First-principles data

| Formula | Space group | Case | Functional | Remark | Result |
|---|---|---|---|---|---|
| trigonal zirconium ruthenium phosphide | #157 | - | LAK | doubtful: the average over energy may be far from the value at the Fermi level itself, and can even change the other way | density of states within about 0.4 eV of the Fermi level 0.466 states/eV per atom |
| tetragonal Sr₂CoO₂Br₂ | #139 | P-on-O substitution (PO), 1 in every 10 substituted | DFT (LDA) | - | density of states within about 0.4 eV of the Fermi level 0.601 states/eV per atom; spin polarisation near the Fermi level -72.66 %; net spin moment of the cell 12.09 μB; largest spin moment on one atom 2.104 μB |
| trigonal NiCuAl₃ | #156 | neutral vacancy on the Ni sublattice (VNi), 30 atoms per supercell | DFT-PBEsol | - | density of states within about 0.4 eV of the Fermi level 0.220 states/eV per atom |
| tetragonal Cu₅S₄ | #121 | neutral vacancy on the Cu sublattice (VCu) (site 2 of 3), 36 atoms per supercell | DFT-r2SCAN | - | density of states within about 0.4 eV of the Fermi level 0.664 states/eV per atom |
| SrAg2Al2 | Cmme | - | DFT-HSE06 | - | density of states within about 0.4 eV of the Fermi level 0.421 states/eV per atom |
| orthorhombic Y₄AlS₃ | #65 | neutral Y interstitial (Yᵢ), 32 atoms per supercell | optB86b-vdW | - | density of states within about 0.4 eV of the Fermi level 0.438 states/eV per atom |
| tetragonal Ni₅GeAs | #123 | - | DFT-HSE06 | - | density of states within about 0.4 eV of the Fermi level 0.386 states/eV per atom |
| cubic HfGe | #225 | Si-on-Ge substitution (SiGe), 1 in every 16 substituted | DFT-PBEsol | - | density of states within about 0.4 eV of the Fermi level 0.266 states/eV per atom |
| tetragonal La₂PdNi₃As₄ | #115 | neutral Pd antisite on the Ni site (PdNi) (4-fold site), 30 atoms per supercell | DFT-PBEsol | - | density of states within about 0.4 eV of the Fermi level 0.451 states/eV per atom |
| hexagonal CoPdNi₂ | #187 | Zn-on-Pd substitution (ZnPd), 1 in every 9 substituted | DFT-PBEsol | - | density of states within about 0.4 eV of the Fermi level 1.186 states/eV per atom; spin polarisation near the Fermi level -64.73 %; largest spin moment on one atom 1.819 μB |
| Nb2C | P-3m1 | Hf substituting for Nb, 1 in 18 | DFT-r2SCAN | - | density of states within about 0.4 eV of the Fermi level 0.442 states/eV per atom |
| Mo2ReSnS8 | Cm | Sb substituting for Mo, 1 in 4 | mBEEF | - | density of states within about 0.4 eV of the Fermi level 0.210 states/eV per atom |
| Ge4Si5C3 | P3m1 | - | GFN1-xTB (tight binding) | - | density of states within about 0.4 eV of the Fermi level 0.139 states/eV per atom |
| tetragonal RuPb₂ | #140 | - | OFR2 | - | density of states within about 0.4 eV of the Fermi level 0.856 states/eV per atom |
| tetragonal Sr₂Cu₄GaSn₃ | #115 | - | HISS | - | density of states within about 0.4 eV of the Fermi level 0.352 states/eV per atom |
| rhombohedral Sc₄Pd₂CuIn | #166 | neutral Sc antisite on the Cu site (ScCu), 32 atoms per supercell | DFT-HSE06 | - | density of states within about 0.4 eV of the Fermi level 0.527 states/eV per atom |
| monoclinic Sc₈C₅ | #12 | Hf-on-Sc substitution (HfSc) (site 2 of 3), 1 in every 16 substituted | MGGAC | - | density of states within about 0.4 eV of the Fermi level 0.485 states/eV per atom |
| tetragonal Sr₄In₃AuN₄ | #107 | - | DFT-PBEsol | - | density of states within about 0.4 eV of the Fermi level 0.377 states/eV per atom; energy of mixing from SrInN and SrAuN in the P4/nmm structure -29.28 meV/atom |
| hexagonal Ni₂AgIn | #187 | Cu-on-Ag substitution (CuAg) (site 2 of 3), 1 in every 9 substituted | DFT (LDA) | - | density of states within about 0.4 eV of the Fermi level 0.981 states/eV per atom |
| rhombohedral Hf₃Zr₂Nb₂N₇ | #160 | Bi-on-Nb substitution (BiNb) (site 2 of 2), 16.7% Bi doping | DFT-PBEsol | - | density of states within about 0.4 eV of the Fermi level 0.329 states/eV per atom |
| tetragonal Ti₂Ir₉Ni | #123 | - | optB88-vdW | - | density of states within about 0.4 eV of the Fermi level 0.948 states/eV per atom |
| tetragonal LaAg₈Zn₄ | #139 | Mg-on-Ag substitution (MgAg) (12-fold site), 12.5% Mg doping | EV93 | - | density of states within about 0.4 eV of the Fermi level 0.399 states/eV per atom |
| tetragonal Y₂NiAl₈ | #123 | neutral Al interstitial (Alᵢ), 33 atoms per supercell | BEEF-vdW | - | density of states within about 0.4 eV of the Fermi level 0.382 states/eV per atom |
| tetragonal CoGa₄Al | #140 | - | DFT-PBEsol | - | density of states within about 0.4 eV of the Fermi level 0.404 states/eV per atom |